transition-state theory on HSE06-D3(BJ)//r2SCAN+rVV10 run on α-cristobalite SiO2(101) with 4.9 single silanols per nm², reaction O-GeF3* + H2O → O-GeF2(OH)* + HF (co-reactant's ligand exchange; following O-H* + GeF4 → O-GeF3* + HF; the grafted Ge is bonded to one O of the surface), 1.63 nm² cell (remark: r2SCAN+rVV10 missed its lab check on barriers; a higher saddle may lie on the way; the products lie above the transition state) finished: log10(r/s⁻¹) per free site from the gas at 1 Torr and 100 °C = 4.8, log10(r/s⁻¹) per free site from the gas at 1 Torr and 200 °C = 3.8, log10(r/s⁻¹) per free site from the gas at 1 Torr and 300 °C = 3.1, log10(r/s⁻¹) per free site from the gas at 1 Torr and 400 °C = 2.7, lg(k/s⁻¹) for passage over the barrier from the adsorbed state at 100 °C = 8.4, lg(k/s⁻¹) for passage over the barrier from the adsorbed state at 200 °C = 9.1
r2SCAN on HSE06 geometries run on HfO2 in Pca2_1, Ti_{Hf}–V_{O} center, charge +1, spin 1/2, on the O site with 4 Hf at a mean 2.18 Å, about C1 symmetry, nucleus: O with 2 Hf at 2.05 to 2.09 Å and 1 Ti at 2.14 Å, 2.14 Å from the atom with the most spin (remark: the electron may be partly the host's own; in a test radical the isotropic part was over 25% off the all-electron value) finished: isotropic hyperfine interaction with the oxygen-17 nucleus = -2.37 MHz, ¹⁷O anisotropic HFCC A_aniso (A∥ = A_iso + 2A_aniso) = -2.90 MHz